Simulation summary

monoclinic Sc5AsTe5 [C2/m], neutral missing Te atom (v_Te) (site 3 of 3), pure-element reservoirs, 33-atom supercell by SevenNet-l3i5 (machine-learned potential) => E_f 2.88 eV